First-principles data

perovskite PbTiO3 with 4 Ti replaced by Zr in a supercell of 8 formula units, single SQS, fully relaxed, space group Cc, pseudocubic a ≤ b ≤ c by PBEsol on r2SCAN+rVV10 geometries (remark: not checked against measurements) → a-axis Born effective charge averaged over the Pb atoms 3.68 e, average Born dynamical charge of Pb along b 3.53 e, Born effective charge along c averaged over all Pb ions 3.53 e, a-axis Born effective charge averaged over the Ti atoms 5.76 e, average Born dynamical charge of Ti along b 5.45 e, Born effective charge along c averaged over all Ti ions 5.45 e